Simulation summary

| crystal | space group | case | functional | remark | result |
|---|---|---|---|---|---|
| amorphous SiO₂ surface carrying 4.1 × 10¹⁴ OH/cm² | - | band of the Si-O stretch of OH bonded to Si (mixed with the bend of OH bonded to Si; the higher in wavenumber of 2 such; one mode per cell) at the reacting site after the step O-H* + SiMe3Cl → O-SiMe3* + HCl, 1.5 nm² supercell | rev-vdW-DF2 | such values missed their lab check in r2SCAN+rVV10; one small patch, and a learned potential made the glass; the product may have lower forms | harmonic wavenumber 968 cm^-1 |
| beta-Si3N4 | P63/m | interstitial H, charge -1, Cs symmetry, local vibrational mode: the 3rd highest of 3, a bend or wag of H across its bonds to Si and Si | r2SCAN meta-GGA | - | harmonic wavenumber 1467 cm^-1 |
| diamond-cubic Ge | Fd3̄m | pair made of substitutional nitrogen and substitutional silicon, at the measured lattice, charge +1, C3v symmetry, local vibrational mode: the 2nd highest of 4, shared by the defect's N and Si, 2-fold degenerate | HSE06 hybrid DFT | - | harmonic frequency calculated in the 64-atom host supercell with one k-point 415 cm^-1 |
| wurtzite GaN | P63mc | Mn on Ga's site next to interstitial H, charge 0, C3v symmetry, local vibrational mode: the highest of 3, mainly a stretch of N-H | HSE06 at r2SCAN's lattice | - | harmonic wavenumber 3546 cm^-1 |
| baddeleyite (ZrO₂) | - | pair made of the oxygen self-interstitial and the oxygen self-interstitial, charge +2, C1 symmetry, local vibrational mode: the highest of 2, mainly a stretch of O-O | r2SCAN meta-GGA | its lab check passed, but had no case like this | harmonic wavenumber 896 cm^-1; harmonic vibrational wavenumber after ¹⁶O → ¹⁸O substitution of both defect O atoms 871 cm^-1; harmonic vibrational frequency with one ¹⁶O atom 1.48 Å from the defect's O replaced by ¹⁸O 871 cm^-1 |
| (111) face of silicon with one hydrogen atom chemisorbed on each outermost atom | - | band of the Si-H stretch of SiH bonded to three Si (one mode per cell) at the reacting site before the step Si-H* + HfCl4 → Si-HfCl3* + HCl, 1.2 nm² supercell | r2SCAN+rVV10 | - | harmonic wavenumber 2143 cm^-1; anharmonic vibrational frequency in the Morse approximation 2062 cm^-1; harmonic wavenumber with deuterium substituted for hydrogen 1541 cm^-1 |
| gaseous PF2Br⁻ | - | doublet, anion of: bromodifluorophosphine | ωB97X-D3(BJ) | - | harmonic wave number ν̃ of vibration 1 of 6 in order of increasing energy 79 cm^-1; harmonic wave number ν̃ of vibration 2 of 6 in order of increasing energy 102 cm^-1; harmonic wave number ν̃ of vibration 3 of 6 in order of increasing energy 151 cm^-1; harmonic wave number ν̃ of vibration 4 of 6 in order of increasing energy 375 cm^-1; harmonic wave number ν̃ of vibration 5 of 6 in order of increasing energy 647 cm^-1; harmonic wave number ν̃ of vibration 6 of 6 in order of increasing energy 816 cm^-1 |
| HfO2 | Pca21 | interstitial H, charge +1, C1 symmetry, local vibrational mode: the 2nd highest of 3, a bend or wag of H across its bond to O | PBEsol at r2SCAN's lattice | - | harmonic wavenumber 931 cm^-1 |